Simulation summary

[HSE06-D3(BJ)//r²SCAN+rVV10 with a ωB97M-V cluster correction] α-cristobalite SiO₂(101) with a single-silanol density of 4.9 nm⁻², reaction O-H* + InCl3 → O-InCl2* + HCl (first ligand exchange), 1.63 nm² cell (remark: not checked against measurements): adsorption energy before reaction (negative if bound) = -1.41 eV, reaction energy (from the separated reactants to the separated products) = -0.35 eV, reaction energy (from the separated reactants to the adsorbed products, before desorption) = -0.73 eV, desorption energy of the gaseous product = 0.39 eV